{"compound": "cubic Rb₂NaIrCl₆", "space_group": "Fm3̄m", "method": "mBJ", "electron band mass [m_e]": 1.01}
{"compound": "trigonal MgCd₂F₆", "space_group": "P3̄1m", "method": "DFT (LDA)", "electron band mass [m_e]": 0.46}